First-principles data

| formula | symmetry | system | method | result |
|---|---|---|---|---|
| CdInPS | #25 | - | HSE06 | theoretical band gap 1.2 eV |
| Ge6W8Mo3As6Te6Se2S14 | #143 | temperature: 300 | Boltzmann equation in r2SCAN+rVV10 | mean lattice thermal conductivity in r2SCAN with dispersion forces at 300 K 25.8 W/(m K); mean width of the phonons, as a share of their frequency, at 300 K by the Boltzmann equation in r2SCAN 0.31 %; share of the lattice thermal conductivity that is tunnelling between modes at 300 K by the Boltzmann equation in r2SCAN 2.00 % |
| V6CoAl | #200 | - | r2SCAN | density 6.30 g/cm³; energy above competing phases 62 meV/atom; cohesive energy 4.70 eV/atom; states at Fermi level 1.06 per eV per atom |
| Sn2Ge | #96 | temperature: 300 | Boltzmann equation in PET-MAD, on a structure that the potential relaxed and DFT didn't | share of the lattice thermal conductivity that is tunnelling between modes at 300 K by the Boltzmann equation in a learned potential 1.19 %; share of the heat-carrying phonons' scattering that is by four-phonon collisions at 300 K by the Boltzmann equation in a learned potential 9.7 %; free path beyond which half of the heat is carried at 300 K by the Boltzmann equation in a learned potential 219.6 nm; lattice thermal conductivity along a at 300 K by the Boltzmann equation in a learned potential 5.92 W/(m K); lattice thermal conductivity along b at 300 K by the Boltzmann equation in a learned potential 5.92 W/(m K); lattice thermal conductivity along c at 300 K by the Boltzmann equation in a learned potential 4.00 W/(m K) |